Simulation summary

zinc-blende BAs, P at the B position (PB), electrically neutral; DFT (PBEsol) (remark: rough, as its electronic state depends on the k-points; the force constants are rough); stretching force constant between P and As (the 4 nearest As) 6.7 eV/Å²